Simulation summary

compound & symmetry & method & remark & result \\
\hline
B3LiMg4N6 & Im-3m & PBEsol & - & hole eff. mass (directional harmonic avg.) 1.158 m₀; arithmetic mean of the Voigt and Reuss shear moduli 53.64 GPa; Young's modulus (Voigt–Reuss–Hill average) 138.0 GPa; single-crystal elastic constant C11 235.4 GPa; single-crystal elastic constant C12 43.70 GPa; single-crystal elastic constant C44 35.61 GPa \\
Cd2MgO6Zn3 & Cm & PBEsol & - & hole eff. mass (directional harmonic avg.) 0.348 m₀ \\
KNa2Nb2O9Ta & Pm & r2SCAN & doubtful & hole eff. mass (directional harmonic avg.) 1.568 m₀ \\
Cd5Hg2Mg3S2Se8 & Pm & LDA & doubtful: the gap is so narrow that the bands may be inverted & hole eff. mass (directional harmonic avg.) 0.127 m₀ \\